Computed values

We ran HSE06 on RbK2Cu3P2 (space group R-3m) (+2.25% uniaxial strain along [11-20]) and found that its calculated energy band gap is 2.04 eV.

When RuCoNiCu2Al5 (space group Amm2) (-1.2% uniaxial strain along [001]) is calculated with HSE06, the calculated energy band gap is 0.00 eV.

We ran LDA on Ag3AsS4 (space group Pmn21) (+2% biaxial strain in the (100) plane) and found that its calculated energy band gap is 0.35 eV.

When Cu2SiSe3 (space group Cc) is calculated with AK13, the calculated energy band gap is 0.89 eV.